Simulation summary

Within PBE+D3(BJ), a 2D sheet of InGaSSe (space group R3m, #160) (N = 3 layers) (remark: doubtful) is found to have an ionization potential of 5.69 eV.